Calculated properties

Crystal; Symmetry; System; Method; Result
ordered Si0.5Ge0.375Sn0.125; Amm2; under 1 GPa pressure; hybrid DFT (HSE06); "lattice constant a 3.982 Å; lattice constant b 7.991 Å; lattice constant c 11.29 Å; density 4.150 g/cm³; mean distance to the nearest neighbour 2.416 Å; shortest distance from Sn to its first shell of neighbours 2.526 Å"
B5Al3PSb7; Pmm2; -; DFT (r2SCAN); "lattice constant a 3.871 Å; lattice constant b 7.810 Å; lattice constant c 11.21 Å; density 4.989 g/cm³; mean distance to the nearest neighbour 2.309 Å; shortest distance from P to its first shell of neighbours 2.034 Å"